At the DFT (r2SCAN) level, Ba2Au6ZnGa (space group R-3m) shows a lattice constant a of 6.875 Å, a lattice constant c of 17.85 Å, a density of 10.85 g/cm³, a mean distance to the nearest neighbour of 2.723 Å and a shortest distance between two atoms of 2.522 Å. According to vdW-DF2, tetragonal UBiTe(100) surface (space group P4/nmm, #129) (8.7 Å slab) has a net magnetic moment of 0.88 μB/atom. At the HSEsol level, a free-standing 2D crystal of rhombohedral TiSnPtS6 (space group R3, #146) (2 layers thick) (remark: doubtful: the cells may differ in a second way, such as a distortion that only some of them made, so their differences needn't come from the stated change) shows a calculated smallest direct gap of 1.913 eV. At the vdW-DF-cx level, a (010) film of SrNiF4 (about 7 Å thick (on the ordered crystal's own axes), with Cl for the outermost F) shows a net magnetic moment of 0.33 μB/atom. According to DFT (PBEsol), tetragonal Fe2Rh8PtAuGa4 (space group I4/mmm, #139) has a density of 12.17 g/cm³, a mean distance to the nearest neighbour of 2.593 Å, a lattice constant a of 5.646 Å, a lattice constant c of 13.75 Å, a mean distance from Au to its 12 nearest neighbours of 2.757 Å and a mean distance from Pt to its 12 nearest neighbours of 2.737 Å. At the r2SCAN+rVV10 level, monoclinic CsTlTeSe2(010) surface (space group C2/m, #12) (8.1 Å slab) shows an electron affinity of 3.81 eV. According to hybrid DFT (HSE06), a neutral vacancy on the indium sublattice (site 1 of 6) in monoclinic In2NP (space group Cm, #8) (calculated in a cell of 36 atoms) has a calculated gap between filled and empty levels of 0.000 eV. According to r2SCAN+SOC, tetragonal LaScP(100) surface (space group I4/mmm, #139) (4.2 Å slab) has a work function of 2.87 eV. At the r2SCAN+rVV10 level, orthorhombic Zr2CoSi (space group Pmc21, #26) shows a formation energy of -0.63 eV/atom. At the DFT (r2SCAN) level, P substituting for O (2-fold site) in In2Ti2O7 (space group C2/m) (1 in 21) shows a net spin moment of the cell of 1 μB and a largest spin moment on one atom of 0.364 μB. According to DFT (r2SCAN), chlorine incorporated on the sulfur sublattice (site 2 of 2) in triclinic Sc6Ge2PS3 (space group P-1, #2) (1 out of 9) has a lattice constant a of 3.779 Å, a lattice constant b of 7.586 Å, a lattice constant c of 8.482 Å, a mean distance from the doped site to its 6 nearest neighbours of 2.798 Å and a change in volume per atom of 0.553 %. At the N12 level, cubic trizinc dinitride shows a calculated gap between filled and empty levels of 0.000 eV. According to hybrid DFT (HSE06), lead incorporated on the antimony sublattice in trigonal Hf6IrSb2 (space group P31m, #157) (1 out of 6) has a density of states within about 0.4 eV of the Fermi level of 0.484 states/eV per atom. According to hybrid DFT (HSE06), orthorhombic Sc4CdGa11 (space group Amm2, #38) (close dopant pair) has a density of states within about 0.4 eV of the Fermi level of 0.284 states/eV per atom. According to hybrid DFT (HSE06), chlorine incorporated on the selenium sublattice (site 1 of 3) in a sheet of In6TeS2Se3 (11.1% Cl-doped) has a calculated gap between filled and empty levels of 0.000 eV. According to DFT (r2SCAN), cubic La3Li3Sb4 (space group I-43d, #220) has a volume of 25.5 Å³/atom. According to DFT (r2SCAN), monoclinic BaAs3(100) surface (space group P21/c, #14) (12.9 Å slab) has a mean distance to the nearest neighbour of 2.651 Å, a distance between the film's outermost nuclei of 11.16 Å and a shortest distance between two atoms of 2.416 Å. According to SevenNet-l3i5 (machine-learned potential), a neutral oxygen interstitial in triclinic Pb7SnS6Se2 (space group P-1, #2) (32-atom supercell, elemental reference states) has a formation energy of -0.30 eV. According to DFT (r2SCAN), orthorhombic Pd2SnP (space group Pnma, #62) has a density of states within about 0.4 eV of the Fermi level of 0.284 states/eV per atom. According to DFT (r2SCAN), hexagonal HfCu2(11-20) surface (space group P6/mmm, #191) (10.6 Å slab) has a work function of 4.27 eV. At the DFT (PBEsol) level, cubic NaCaP(110) surface (space group F-43m, #216) (9.5 Å slab) shows an ionization energy of 3.84 eV. At the DFT (PBEsol) level, rhombohedral Ni2CuAl2 (space group R3m, #160) shows a density of states within about 0.2 eV of the Fermi level of 0.473 states/eV per atom, a shear modulus (Hill average) of 59.91 GPa, a Young's modulus (Hill average) of 159.1 GPa, an elastic constant C11 of 234.2 GPa, an elastic constant C12 of 111.6 GPa and an elastic constant C13 of 94.24 GPa. According to hybrid DFT (HSE06), gallium incorporated on the iridium sublattice in cubic Nb3Ir (space group Pm-3n, #223) (1 out of 8) has a substitution energy of 1.40 eV. According to PET-OMat-S (machine-learned potential), tetragonal Mn2AlSi(110) surface (space group P4/mmm, #123) (6.1 Å slab) has a surface energy of 1.61 J/m2.